Within RPBE//r²SCAN+rVV10, iridium (100) surface, bare before adsorption, with 0.9 × 10¹⁴ O atoms/cm² adsorbed (surface unit cell of 1.18 nm²) (remark: r2SCAN+rVV10 missed its lab check on level shifts) is found to have an electronic work function of 5.47 eV and a ΔWF vs. unmodified surface of 0.07 eV.
A free-standing 1.17 nm thick (001) film of TaAs (I4₁md) (thickness: 8 atomic layers, termination: asymmetric (Ta on top), adsorbate: O (ordered, top side only), coverage: 8.4 atoms/nm²) was studied in r2SCAN (remark: this method missed its lab check on elements' work functions), where its mean work function φ (upper and lower surfaces) equals 5.21 eV.
Within r2SCAN, a free-standing 0.58 nm diameter [10-10] nanowire of TaSi₂ (P6₂22) (15-atom Ta₅Si₁₀ repeat unit) (remark: this method missed its lab check on elements' work functions; partly reconstructed from the ideal cut) is found to have a workfunction ϕ of 4.35 eV.
ruthenium (10-10) surface, bare before adsorption, with 1.1 × 10¹⁴ Br atoms/cm² adsorbed (surface unit cell of 0.92 nm²) was studied in rev-vdW-DF2//r²SCAN+rVV10 (remark: r2SCAN+rVV10 missed its lab check on level shifts; r2SCAN+rVV10's magnetism here may be an artefact), where its electronic work function equals 5.09 eV and its ΔWF vs. unmodified surface equals 0.08 eV.
Within PBEsol on rescaled r²SCAN geometries, a free-standing 0.48 nm thick (110) film of HfN (Fm-3m) (number of atomic layers N = 3) (remark: this method missed its lab check on elements' work functions) is found to have a workfunction ϕ of 3.71 eV.
initially bare Ag(111), after adsorbing 13.9 O per nm² (0.86 nm² cell) was studied in RPBE//r²SCAN+rVV10 (remark: a rebuilt layer, which a real surface needn't reach; r2SCAN+rVV10 missed its lab check on level shifts), where its electronic work function equals 5.00 eV and its ΔWF vs. unmodified surface equals 0.74 eV.
Within RPBE on rescaled r²SCAN geometries, a free-standing 1.12 nm thick (101) film of Al₂Cu (I4/mcm) (atomic layers: 18, termination: Al on Cu (both surfaces), as-cut outer layer spacing: 0.34 Å, adsorbate: N (ordered, top surface), coverage: 4.3 atoms/nm²) (remark: this method missed its lab check on elements' work functions; partly reconstructed from the ideal cut) is found to have a mean work function φ (upper and lower surfaces) of 4.27 eV.
initially bare Mo(100), after adsorbing 7.6 H per nm² (0.79 nm² cell) was studied in rev-vdW-DF2//r²SCAN+rVV10 (remark: r2SCAN+rVV10 missed its lab check on level shifts; r2SCAN+rVV10's magnetism here may be an artefact), where its electronic work function equals 4.93 eV and its ΔWF vs. unmodified surface equals 0.57 eV.
A free-standing 0.87 nm diameter [0001] nanowire of NbSi₂ (P6₂22) (27-atom Nb₉Si₁₈ repeat unit) was studied in RPBE on rescaled r²SCAN geometries (remark: this method missed its lab check on elements' work functions; partly reconstructed from the ideal cut), where its workfunction ϕ equals 4.05 eV.
an adlayer of CN on Al-terminated D023-ZrAl₃(110) (1.47 nm² surface supercell) was studied in rev-vdW-DF2, where its surface work function at 0.7 adsorbates/nm² equals 4.39 eV, its average net Bader charge on each adsorbate at 0.7 nm^-2 equals -1.14 e, its surface work function at 2.7 adsorbates/nm² equals 4.67 eV and its average net Bader charge on each adsorbate at 2.7 nm^-2 equals -2.38 e.
Within r2SCAN, a free-standing 0.63 nm thick (110) film of TaC (Fm-3m) (number of atomic layers N = 4) (remark: this method missed its lab check on elements' work functions) is found to have a workfunction ϕ of 4.15 eV.
Within PBEsol on rescaled r²SCAN geometries, a free-standing 0.79 nm diameter [100] nanowire of RhSi (Pnma) (20 atoms per repeat, as Rh10Si10) (remark: this method missed its lab check on elements' work functions; partly reconstructed from the ideal cut; counted from a Fermi level inside its gap) is found to have a workfunction ϕ of 4.71 eV.